DFT results

At the DFT (PBEsol) level, the (100) surface of Al2AsP (Pmn21, #31) (slab thickness = 9.9 Å) shows a mean nearest-neighbor separation of 2.372 angstrom, a slab thickness d between the centres of the outermost atoms of 8.453 angstrom and a minimum interatomic distance of 2.324 angstrom.
At the r2SCAN meta-GGA level, a neutral Se self-interstitial (Se_i) in SeTe3Zr2 (P3m1, #156) (calculated in a cell of 24 atoms) shows a N(E) within ~0.4 eV of EF of 0.275 states/eV per atom.
According to DFT (PBEsol), the (11-20) surface of AsGa2P (P3m1, #156) (slab thickness = 7.8 Å) has an ionization potential (IP) of 5.36 eV.
According to DFT (PBE), a B dopant on a C site (BC) (4-fold site) in C2SiW (P63mc, #186) (sublattice concentration 1/16) has a N(E) within ~0.4 eV of EF of 0.379 states/eV per atom.
At the DFT (PBEsol) level, CdS3Zn2 (P3m1, #156) shows a cell parameter a of 3.879 angstrom and a lattice parameter c of 19.26 angstrom.
At the PET-OMat-S (machine-learned potential) level, the (10-10) surface of MoNiP2 (P63/mmc, #194) (slab thickness = 11.6 Å) shows a surface formation energy of 1.45 J/m^2.
According to optB88-vdW, a neutral interstitial N atom (N_i) in Al6LuTh (P-6m2, #187) (calculated in a cell of 24 atoms) has a N(E) within ~0.4 eV of EF of 0.409 states/eV per atom.
At the r2SCAN meta-GGA level, the (10-10) surface of K2TiF6 (P-3m1) (9.9 Å film) shows a conduction band minimum below the vacuum level of 2.39 eV.